First-principles data

Within MS0, Mn2Pd12BiSb in I4/mmm, No. 139 (spins ferromagnetic) is found to have a density of states within about 0.4 eV of the Fermi level of 0.633 states/eV per atom, a spin polarisation near the Fermi level of -4.80 % and a largest spin moment on one atom of 4.231 μB. Ag9InSn2 in P-6m2 (+3% biaxial strain in the (0001) plane) was studied in WC, where its density of states within about 0.4 eV of the Fermi level equals 0.321 states/eV per atom. Zr10CrW in P-1 (-1.6% biaxial strain in the (001) plane) was studied in HSE, where its density of states within about 0.4 eV of the Fermi level equals 0.977 states/eV per atom. Ti3HfSSe7 in Cm, No. 8 was studied in GGA-PBEsol, where its density of states within about 0.4 eV of the Fermi level equals 0.309 states/eV per atom. TaPt6Pb in Cmmm (Cmmm order) was studied in HSE, where its density of states within about 0.4 eV of the Fermi level equals 0.459 states/eV per atom. Within GGA-PBEsol, Ti12FeCo3 in C2/m, No. 12 (-3% biaxial strain in the (001) plane, other dimensions held) is found to have a density of states within about 0.4 eV of the Fermi level of 1.110 states/eV per atom, an energy relative to the unstrained cell of 30.92 meV/atom and a mean in-plane stress, positive in tension of -11.37 GPa. Sb2CrO2S3 in I4/mmm, No. 139 (spins alternating (110) planes) was studied in GGA-PBEsol, where its density of states within about 0.4 eV of the Fermi level equals 0.481 states/eV per atom, its largest spin moment on one atom equals 2.567 μB and its energy relative to the ferromagnetic start equals -17.86 meV per Cr atom. Within DFT-LDA, Ti6VCrMn8 in I4/mmm is found to have a density of states within about 0.4 eV of the Fermi level of 0.913 states/eV per atom.